- a-Al₂O₃ between two Mo(110) contacts (6.2 extra O/nm²), O atom (bonded to 1 Al at 1.75 Å and 2 Mo at 2.01 to 2.20 Å; 1.7 Å into the amorphous Al2O3 from the electrode's outer plane) in a stack: r2SCAN ΔSCF (remark: atoms' shifts narrowly missed their lab check; one small model of the interface; the stack has a lower, rebuilt form; the shift's zero is unsure by a few tenths of an eV) oxygen 1s binding energy minus its average over the amorphous Al₂O₃ region 3 to 5.5 Å away from the metal -1.85 eV
- SiO₂/Si(110) stack, O atom (bonded to 2 Si at 1.58 to 1.66 Å with an angle of 137°; 1.6 Å from the defect's centre; 1.8 Å into the amorphous SiO2 from the interface) at a Si dangling bond (backed by two O and one Si) (charge +1; 1.0 Å into the amorphous SiO2 from the interface) in a stack: HSE06 ΔSCF (remark: atoms' shifts narrowly missed their lab check; one small model of the interface) O 1s core-electron binding energy shift (ΔCEBE), zeroed at the interior average of the amorphous SiO₂ film without the defect 0.62 eV
- A-type La₂O₃, C_O, charge -2, on the O site with 6 La at 2.73 Å, atom: O with 4 La at 2.33 to 2.39 Å, 3.2 Å from the defect: HSE06 ΔSCF on r2SCAN geometries (remark: such values missed their lab check) O 1s core-level shift relative to the same site in the perfect crystal -0.36 eV, O 1s binding energy minus its site-averaged value in the defect-free lattice -0.23 eV
- a-InGaO (In:Ga = 1:1), O atom (of a hydroxyl; neighbours In at 2.18 Å (which has 6 O), In at 2.19 Å (6 O); H at 0.981 Å; 0.98 Å from the defect) at interstitial H (charge +1; as a hydroxyl; nearest metals In at 2.7 Å, In at 2.7 Å, In at 2.7 Å, Ga at 3.0 Å and In at 3.3 Å): r2SCAN ΔSCF (remark: a learned potential made the glass; without the cell's charged background, about 0.2 eV higher per unit of positive charge) O 1s binding energy relative to the average for oxygen in the defect-free film 0.78 eV